DFT results

[Boltzmann equation in r2SCAN] tetragonal Cs4CdIn2Si20 in P42/mmc, no. 131, temperature: 300: mean lattice thermal conductivity in r2SCAN at 300 K = 5.2 W/(m K), lattice thermal conductivity in its worst direction at 300 K by the Boltzmann equation in r2SCAN = 5.14 W/(m K), ratio of the best direction's lattice thermal conductivity to the worst's at 300 K by the Boltzmann equation in r2SCAN = 1.04, mean width of the phonons, as a share of their frequency, at 300 K by the Boltzmann equation in r2SCAN = 0.49 %, share of the lattice thermal conductivity that is tunnelling between modes at 300 K by the Boltzmann equation in r2SCAN = 3.27 %
[Boltzmann equation in r2SCAN] monoclinic CsInWO4BrCl in C2/m, no. 12, temperature: 300: mean lattice thermal conductivity in r2SCAN at 300 K = 0.72 W/(m K), lattice thermal conductivity in its worst direction at 300 K by the Boltzmann equation in r2SCAN = 0.37 W/(m K), ratio of the best direction's lattice thermal conductivity to the worst's at 300 K by the Boltzmann equation in r2SCAN = 2.53, mean width of the phonons, as a share of their frequency, at 300 K by the Boltzmann equation in r2SCAN = 6.35 %, share of the lattice thermal conductivity that is tunnelling between modes at 300 K by the Boltzmann equation in r2SCAN = 30.94 %
[Boltzmann equation in r2SCAN] monoclinic OsSi2S2 in P21/c, no. 14, temperature: 300: mean lattice thermal conductivity in r2SCAN at 300 K = 26.2 W/(m K), lattice thermal conductivity in its worst direction at 300 K by the Boltzmann equation in r2SCAN = 22.34 W/(m K), ratio of the best direction's lattice thermal conductivity to the worst's at 300 K by the Boltzmann equation in r2SCAN = 1.30, mean width of the phonons, as a share of their frequency, at 300 K by the Boltzmann equation in r2SCAN = 0.41 %, share of the lattice thermal conductivity that is tunnelling between modes at 300 K by the Boltzmann equation in r2SCAN = 0.34 %
[Boltzmann equation in r2SCAN] Cs2VSe3 in Cmcm, temperature: 300 (remark: without scattering by spins): mean lattice thermal conductivity in r2SCAN at 300 K = 0.59 W/(m K), lattice thermal conductivity in its worst direction at 300 K by the Boltzmann equation in r2SCAN = 0.33 W/(m K), ratio of the best direction's lattice thermal conductivity to the worst's at 300 K by the Boltzmann equation in r2SCAN = 3.32
[Boltzmann equation in r2SCAN] rhombohedral AuAlO2 in R-3m, no. 166, temperature: 300: mean lattice thermal conductivity in r2SCAN at 300 K = 38.4 W/(m K), lattice thermal conductivity in its worst direction at 300 K by the Boltzmann equation in r2SCAN = 34.56 W/(m K), ratio of the best direction's lattice thermal conductivity to the worst's at 300 K by the Boltzmann equation in r2SCAN = 1.17, mean width of the phonons, as a share of their frequency, at 300 K by the Boltzmann equation in r2SCAN = 0.79 %, share of the lattice thermal conductivity that is tunnelling between modes at 300 K by the Boltzmann equation in r2SCAN = 0.39 %
[Boltzmann equation in r2SCAN] rhombohedral Ga3Rh5O12 in R3, no. 146, temperature: 300: mean lattice thermal conductivity in r2SCAN at 300 K = 24.0 W/(m K), lattice thermal conductivity in its worst direction at 300 K by the Boltzmann equation in r2SCAN = 23.89 W/(m K), ratio of the best direction's lattice thermal conductivity to the worst's at 300 K by the Boltzmann equation in r2SCAN = 1.02, mean width of the phonons, as a share of their frequency, at 300 K by the Boltzmann equation in r2SCAN = 0.85 %, share of the lattice thermal conductivity that is tunnelling between modes at 300 K by the Boltzmann equation in r2SCAN = 1.50 %
[Boltzmann equation in r2SCAN] tetragonal ZnGa2SnN4 in P-42m, no. 111, temperature: 300: mean lattice thermal conductivity in r2SCAN at 300 K = 76.1 W/(m K), lattice thermal conductivity in its worst direction at 300 K by the Boltzmann equation in r2SCAN = 75.01 W/(m K), ratio of the best direction's lattice thermal conductivity to the worst's at 300 K by the Boltzmann equation in r2SCAN = 1.02, mean width of the phonons, as a share of their frequency, at 300 K by the Boltzmann equation in r2SCAN = 0.27 %, share of the lattice thermal conductivity that is tunnelling between modes at 300 K by the Boltzmann equation in r2SCAN = 0.16 %
[Boltzmann equation in r2SCAN] tetragonal Zr2Nb3Co4CuSn5 in I-4m2, no. 119, temperature: 300: mean lattice thermal conductivity in r2SCAN at 300 K = 12.5 W/(m K), lattice thermal conductivity in its worst direction at 300 K by the Boltzmann equation in r2SCAN = 7.70 W/(m K), ratio of the best direction's lattice thermal conductivity to the worst's at 300 K by the Boltzmann equation in r2SCAN = 1.94, mean width of the phonons, as a share of their frequency, at 300 K by the Boltzmann equation in r2SCAN = 0.60 %, share of the lattice thermal conductivity that is tunnelling between modes at 300 K by the Boltzmann equation in r2SCAN = 2.31 %
[Boltzmann equation in r2SCAN] zircon thorium orthogermanate, temperature: 300: mean lattice thermal conductivity in r2SCAN at 300 K = 11.2 W/(m K), lattice thermal conductivity in its worst direction at 300 K by the Boltzmann equation in r2SCAN = 10.67 W/(m K), ratio of the best direction's lattice thermal conductivity to the worst's at 300 K by the Boltzmann equation in r2SCAN = 1.14, mean width of the phonons, as a share of their frequency, at 300 K by the Boltzmann equation in r2SCAN = 1.29 %, share of the lattice thermal conductivity that is tunnelling between modes at 300 K by the Boltzmann equation in r2SCAN = 2.56 %
[Boltzmann equation in r2SCAN] tetragonal Zn4CoS5 in I-4, no. 82, temperature: 300 (remark: without scattering by spins): mean lattice thermal conductivity in r2SCAN at 300 K = 36.0 W/(m K), lattice thermal conductivity in its worst direction at 300 K by the Boltzmann equation in r2SCAN = 34.78 W/(m K), ratio of the best direction's lattice thermal conductivity to the worst's at 300 K by the Boltzmann equation in r2SCAN = 1.05
[Boltzmann equation in r2SCAN] orthorhombic LuAgMg4S6 in Fddd, no. 70, temperature: 300: mean lattice thermal conductivity in r2SCAN at 300 K = 1.65 W/(m K), lattice thermal conductivity in its worst direction at 300 K by the Boltzmann equation in r2SCAN = 1.56 W/(m K), ratio of the best direction's lattice thermal conductivity to the worst's at 300 K by the Boltzmann equation in r2SCAN = 1.10, mean width of the phonons, as a share of their frequency, in r2SCAN at 300 K = 4.4 %
[Boltzmann equation in r2SCAN] orthorhombic Sc2Sn3TeO12 in Cmm2, no. 35, temperature: 300: mean lattice thermal conductivity in r2SCAN at 300 K = 20.1 W/(m K), lattice thermal conductivity in its worst direction at 300 K by the Boltzmann equation in r2SCAN = 18.01 W/(m K), ratio of the best direction's lattice thermal conductivity to the worst's at 300 K by the Boltzmann equation in r2SCAN = 1.19, mean width of the phonons, as a share of their frequency, at 300 K by the Boltzmann equation in r2SCAN = 1.03 %, share of the lattice thermal conductivity that is tunnelling between modes at 300 K by the Boltzmann equation in r2SCAN = 1.88 %